First-principles data

According to r²SCAN, a Ga atom (bonded to 4 O; 3.32 Å from the defect) at an O vacancy (charge 0; the missing O was bonded to 1 In and 2 Zn; nearest metals In at 2.0 Å, Zn at 2.2 Å, Zn at 2.6 Å, Ga at 3.1 Å and Ga at 3.3 Å) in low-density amorphous InGaZnO4 (4.75 g/cm³) (remark: not checked against measurements; a learned potential made the glass; includes a lasting rearrangement of the glass; with the core hole its sign may differ) has an initial-state Ga 1s core-level shift (CLS) from the mean Ga binding energy in the defect-free film of -0.33 eV and an initial-state Ga 1s core-level shift (CLS) from the same atom's binding energy in the pristine structure of -0.10 eV.